{"compound": "PdCu4In", "space_group": "#216", "method": "rVV10", "electronic DOS in a window of about ±0.2 eV centered on the Fermi energy [states/eV per atom]": 0.320}
{"compound": "AlAs2GaN4", "space_group": "#82", "method": "DFT (r2SCAN)", "electronic DOS in a window of about ±0.2 eV centered on the Fermi energy [states/eV per atom]": 0.207}
{"compound": "ScIr2In", "space_group": "Fm-3m", "method": "LDA (VWN)", "electronic DOS in a window of about ±0.2 eV centered on the Fermi energy [states/eV per atom]": 0.244, "average v_F [10⁵ m/s]": 3.862}
{"compound": "La2RhPt3Ge4", "space_group": "P-4m2", "method": "BEEF-vdW", "remark": "doubtful", "electronic DOS in a window of about ±0.2 eV centered on the Fermi energy [states/eV per atom]": 0.614}
{"compound": "Zr4NiGaN2", "space_group": "#187", "system": "+1.5% biaxial strain in the (0001) plane, other dimensions held", "method": "SOGGA", "electronic DOS in a window of about ±0.2 eV centered on the Fermi energy [states/eV per atom]": 0.696, "strain energy [meV per atom]": 7.869, "direction-averaged in-plane stress σ_ip (positive for tension) [GPa]": 5.450}
{"compound": "PrPtPdAl", "space_group": "#186", "method": "r²SCAN+SOC", "electronic DOS in a window of about ±0.2 eV centered on the Fermi energy [states/eV per atom]": 0.546, "maximum atom-resolved spin moment [μB]": 1.942, "largest orbital moment magnitude on any atom [μB]": 0.398}
{"compound": "Ca2PdZn2", "space_group": "#71", "method": "MS-B86bl", "electronic DOS in a window of about ±0.2 eV centered on the Fermi energy [states/eV per atom]": 0.555}
{"compound": "CrRuIr2", "space_group": "#123", "system": "on the lattice of NbRuIr2", "method": "r²SCAN+SOC", "remark": "doubtful", "electronic DOS in a window of about ±0.2 eV centered on the Fermi energy [states/eV per atom]": 0.893, "maximum atom-resolved spin moment [μB]": 2.888, "largest orbital moment magnitude on any atom [μB]": 0.081}